| formula | space group | method | remark | enthalpy of formation [eV atom⁻¹] |
|---|---|---|---|---|
| GeGa2Te4 | I-4 | HSE06 hybrid DFT | - | -0.2 |
| potassium chromium disulfide | P-3m1 | DFT-LDA | doubtful: it includes the strain energy of another functional's geometry | -0.9 |